orthorhombic CsCuSe (space group Cmcm) by DFT-PBEsol => elastic Debye temperature 122.6 K
cubic F6ScW (space group Fm-3m) by optB88-vdW => volume 16.8 Å³ per atom